DFT results

| crystal | symmetry | case | theory | remark | Φ [eV] |
|---|---|---|---|---|---|
| copper | Fm-3m, no. 225 | freestanding 4.05 nm thick membrane with (110) surface orientation, made, 32 monolayers | DFT (r2SCAN) | this method missed its lab check on elements' work functions | 4.35 |